Calculated properties

r²SCAN run on amorphous In-Ga-Zn oxide (In:Ga:Zn = 1:2:1), O atom (bonded to 2 In and 1 Ga; 3.47 Å from the defect) at interstitial H (charge +1; as a hydroxyl; nearest metals Ga at 2.5 Å, Ga at 2.5 Å, Zn at 2.9 Å, In at 3.0 Å and In at 3.9 Å) (remark: such values missed their lab check; a learned potential made the glass) finished: quadrupole coupling C_Q of ¹⁷O = 5.72 MHz, field-gradient asymmetry η = 0.26
LAK on r2SCAN geometries run on amorphous In-Ga-Zn oxide (In:Ga:Zn = 3:2:1), O atom (bonded to 1 In and 2 Ga; 3.50 Å from the defect) at interstitial H (charge -1; as H on metal; nearest metals Ga at 1.7 Å, Zn at 1.7 Å, Ga at 2.4 Å, In at 2.9 Å and In at 2.9 Å) (remark: such values missed their lab check; a learned potential made the glass; usually not the lowest form at this charge) finished: quadrupole coupling C_Q of ¹⁷O = 4.12 MHz
HSE06 on r2SCAN geometries run on non-crystalline Ga-Zn oxide of metal composition Ga:Zn = 2:1, O atom (bonded to 2 Ga and 1 Zn; to 2 Ga without the defect; 3.05 Å from the defect) at interstitial H (charge +1; as a hydroxyl; nearest metals Ga at 2.4 Å, Ga at 2.6 Å, Zn at 2.6 Å, Ga at 2.6 Å and Zn at 3.2 Å) (remark: such values missed their lab check; a learned potential made the glass) finished: quadrupole coupling C_Q of ¹⁷O = 6.41 MHz
LAK on r2SCAN geometries run on amorphous Ga-Zn oxide (Ga:Zn = 5:1), O atom (bonded to 2 Ga and 1 Zn at 1.80 to 2.10 Å), defect-free, quenched sample 7 (remark: such values missed their lab check; a learned potential made the glass) finished: quadrupole coupling C_Q of ¹⁷O = 4.83 MHz
HSE06 on r2SCAN geometries run on amorphous In2O3, O atom (bonded to 5 In; to 4 In without the defect; 3.79 Å from the defect) at an O vacancy holding two H (charge +2; as one H on metal and a hydroxyl; the missing O was bonded to 4 In; nearest metals In at 2.1 Å, In at 2.1 Å, In at 2.4 Å, In at 2.6 Å and In at 3.5 Å) (remark: such values missed their lab check; a learned potential made the glass; the sign means little, as η is near 1) finished: quadrupole coupling C_Q of ¹⁷O = -2.01 MHz
r2SCAN with semicore states run on non-crystalline In-Ga oxide of metal composition In:Ga = 3:1, O atom (bonded to 3 In and 1 Ga at 2.10 to 2.21 Å) (the lower in coupling of 2 such), defect-free, melt-quenched sample 8 (remark: such values missed their lab check; a learned potential made the glass) finished: quadrupole coupling C_Q of ¹⁷O = -1.70 MHz
LAK on r2SCAN geometries run on amorphous In-Zn oxide (In:Zn = 2:1), O atom (bonded to 2 In and 2 Zn at 1.97 to 2.17 Å), defect-free, quenched sample 5 (remark: such values missed their lab check; a learned potential made the glass) finished: quadrupole coupling C_Q of ¹⁷O = -0.93 MHz
r²SCAN run on InGaZnO4 (amorphous), O atom (bonded to 3 In and 1 Zn; 3.88 Å from the defect) at an O vacancy holding one H (charge -1; as H on metal; the missing O was bonded to 2 In and 2 Zn; nearest metals Zn at 1.8 Å, Zn at 2.0 Å, In at 2.1 Å, In at 2.6 Å and Zn at 3.8 Å) (remark: such values missed their lab check; a learned potential made the glass; it may ionize in a larger cell; metals trap two of the electrons, and in HSE06 such forms are almost never as stable as charge +1) finished: quadrupole coupling C_Q of ¹⁷O = -2.21 MHz, field-gradient asymmetry η = 0.56
HSE06 on r2SCAN geometries run on non-crystalline In-Zn oxide of metal composition In:Zn = 1:1, O atom (bonded to 2 In and 2 Zn; 3.64 Å from the defect) at interstitial H (charge -1; as a hydroxyl; nearest metals Zn at 2.3 Å, In at 2.5 Å, Zn at 2.5 Å, Zn at 2.7 Å and In at 3.0 Å) (remark: such values missed their lab check; a learned potential made the glass; it may ionize in a larger cell; metals trap two of the electrons, and in HSE06 such forms are almost never as stable as charge +1; includes a lasting rearrangement of the glass) finished: quadrupole coupling C_Q of ¹⁷O = -1.05 MHz
LAK on r2SCAN geometries run on amorphous In-Ga-Zn-O (In:Ga:Zn = 1:4:1), O atom (bonded to 3 Ga; 2.67 Å from the defect) at an O vacancy (charge 0; the missing O was bonded to 3 Ga; nearest metals Ga at 1.5 Å, Ga at 1.6 Å, Ga at 2.6 Å, Ga at 3.5 Å and Zn at 3.5 Å) (remark: such values missed their lab check; a learned potential made the glass) finished: quadrupole coupling C_Q of ¹⁷O = 6.31 MHz
r²SCAN run on amorphous In-Ga-Zn-O (In:Ga:Zn = 2:1:2), O atom (bonded to 1 In, 1 Ga and 2 Zn; 2.84 Å from the defect) at an O vacancy (charge 0; the missing O was bonded to 1 Ga and 3 Zn; nearest metals Zn at 1.2 Å, Ga at 1.9 Å, Zn at 2.3 Å, Zn at 2.6 Å and Zn at 3.6 Å) (remark: such values missed their lab check; a learned potential made the glass) finished: quadrupole coupling C_Q of ¹⁷O = -2.73 MHz, field-gradient asymmetry η = 0.85
HSE06 on r2SCAN geometries run on amorphous In-Ga-Zn-O (In:Ga:Zn = 5:1:6), O atom (bonded to 3 In and 1 Zn; 3.45 Å from the defect) at interstitial H (charge +1; as a hydroxyl; nearest metals In at 2.6 Å, Zn at 2.7 Å, In at 2.8 Å, In at 2.8 Å and Ga at 2.9 Å) (remark: such values missed their lab check; a learned potential made the glass) finished: quadrupole coupling C_Q of ¹⁷O = 1.74 MHz
LAK on r2SCAN geometries run on amorphous In-Ga-Zn-O (In:Ga:Zn = 2:3:1), O atom (bonded to 2 In and 1 Zn; 2.57 Å from the defect) at interstitial H (charge -1; as H on metal; nearest metals Ga at 1.7 Å, Zn at 1.8 Å, Ga at 2.7 Å, Ga at 3.1 Å and In at 3.2 Å) (remark: such values missed their lab check; a learned potential made the glass; usually not the lowest form at this charge; the sign means little, as η is near 1) finished: quadrupole coupling C_Q of ¹⁷O = -2.32 MHz
LAK on r2SCAN geometries run on amorphous Ga2O3, O atom (bonded to 3 Ga; 2.53 Å from the defect) at an O vacancy holding two H (charge +2; as one H on metal and a hydroxyl; the missing O was bonded to 3 Ga; nearest metals Ga at 1.8 Å, Ga at 1.8 Å, Ga at 2.3 Å, Ga at 2.9 Å and Ga at 3.3 Å) (remark: such values missed their lab check; a learned potential made the glass) finished: quadrupole coupling C_Q of ¹⁷O = 4.64 MHz
r²SCAN run on amorphous In-Ga-Zn-O (In:Ga:Zn = 1:3:6), O atom (bonded to 2 Ga and 1 Zn; 2.66 Å from the defect) at an O vacancy holding two H (charge +2; as one H on metal and a hydroxyl; the missing O was bonded to 4 Zn; nearest metals Zn at 1.8 Å, Zn at 2.1 Å, Zn at 2.7 Å, Zn at 2.9 Å and Ga at 3.5 Å) (remark: such values missed their lab check; a learned potential made the glass) finished: quadrupole coupling C_Q of ¹⁷O = 5.71 MHz, field-gradient asymmetry η = 0.31
r²SCAN run on non-crystalline In-Ga oxide of metal composition In:Ga = 2:1, O atom (bonded to 2 In and 1 Ga; 2.60 Å from the defect) at interstitial H (charge -1; as H on metal; nearest metals In at 1.9 Å, In at 2.3 Å, Ga at 3.0 Å, Ga at 3.1 Å and In at 3.2 Å) (remark: such values missed their lab check; a learned potential made the glass; usually not the lowest form at this charge) finished: quadrupole coupling C_Q of ¹⁷O = 4.04 MHz, field-gradient asymmetry η = 0.29
HSE06 on r2SCAN geometries run on amorphous In-Ga-Zn-O (In:Ga:Zn = 3:1:2), O atom (bonded to 2 In and 2 Zn; 3.49 Å from the defect) at interstitial H (charge +1; as a hydroxyl; nearest metals Zn at 2.3 Å, Zn at 2.5 Å, Zn at 2.8 Å, Ga at 3.1 Å and Zn at 3.1 Å) (remark: such values missed their lab check; a learned potential made the glass) finished: quadrupole coupling C_Q of ¹⁷O = -1.89 MHz
LAK on r2SCAN geometries run on amorphous In-Ga-Zn-O (In:Ga:Zn = 3:1:1), O atom (bonded to 3 In and 1 Zn; to 3 In without the defect; 3.10 Å from the defect) at an O vacancy holding one H (charge -1; as H on metal; the missing O was bonded to 4 In; nearest metals In at 2.1 Å, In at 2.1 Å, In at 2.5 Å, In at 2.6 Å and In at 2.8 Å) (remark: such values missed their lab check; a learned potential made the glass; it may ionize in a larger cell; metals trap two of the electrons, and in HSE06 such forms are almost never as stable as charge +1) finished: quadrupole coupling C_Q of ¹⁷O = 4.14 MHz
LAK on r2SCAN geometries run on amorphous In-Ga-Zn-O (In:Ga:Zn = 2:1:3), O atom (bonded to 2 In and 2 Ga at 1.85 to 2.50 Å), defect-free, melt-quenched sample 6 (remark: such values missed their lab check; a learned potential made the glass; the sign means little, as η is near 1) finished: quadrupole coupling C_Q of ¹⁷O = -3.29 MHz
r2SCAN with semicore states run on amorphous In-Ga-Zn-O (In:Ga:Zn = 4:1:1), O atom (bonded to 3 In and 1 Zn at 2.12 to 2.15 Å), defect-free, melt-quenched sample 5 (remark: such values missed their lab check; a learned potential made the glass) finished: quadrupole coupling C_Q of ¹⁷O = 2.41 MHz
LAK on r2SCAN geometries run on non-crystalline In-Ga oxide of metal composition In:Ga = 1:2, O atom (bonded to 1 In and 2 Ga; 2.92 Å from the defect) at an O vacancy (charge +2; the missing O was bonded to 2 In and 1 Ga; nearest metals Ga at 2.2 Å, In at 2.5 Å, Ga at 2.5 Å, In at 2.9 Å and In at 3.5 Å) (remark: such values missed their lab check; a learned potential made the glass) finished: quadrupole coupling C_Q of ¹⁷O = 5.51 MHz
r²SCAN run on non-crystalline In-Ga oxide of metal composition In:Ga = 1:5, O atom (bonded to 3 Ga; 1.68 Å from the defect) at interstitial H (charge -1; as a hydroxyl; nearest metals Ga at 2.2 Å, In at 2.6 Å, Ga at 2.8 Å, Ga at 2.8 Å and Ga at 3.1 Å) (remark: such values missed their lab check; a learned potential made the glass; metals trap two of the electrons, and in HSE06 such forms are almost never as stable as charge +1; includes a lasting rearrangement of the glass) finished: quadrupole coupling C_Q of ¹⁷O = 3.59 MHz, field-gradient asymmetry η = 0.20
LAK on r2SCAN geometries run on non-crystalline Ga-Zn oxide of metal composition Ga:Zn = 1:2, O atom (bonded to 2 Ga and 1 Zn; to 1 Ga and 2 Zn without the defect; 2.79 Å from the defect) at interstitial H (charge -1; as H on metal; nearest metals Ga at 1.5 Å, Ga at 2.6 Å, Zn at 2.9 Å, Zn at 3.0 Å and Ga at 3.1 Å) (remark: such values missed their lab check; a learned potential made the glass; usually not the lowest form at this charge; includes a lasting rearrangement of the glass) finished: quadrupole coupling C_Q of ¹⁷O = 4.50 MHz
r²SCAN run on non-crystalline Ga-Zn oxide of metal composition Ga:Zn = 1:1, O atom (bonded to 2 Ga and 1 Zn; 3.31 Å from the defect) at an O vacancy holding one H (charge +1; as H on metal; the missing O was bonded to 2 Ga and 1 Zn; nearest metals Ga at 1.5 Å, Ga at 2.1 Å, Zn at 2.3 Å, Ga at 3.3 Å and Ga at 3.4 Å) (remark: such values missed their lab check; a learned potential made the glass) finished: quadrupole coupling C_Q of ¹⁷O = 5.01 MHz, field-gradient asymmetry η = 0.29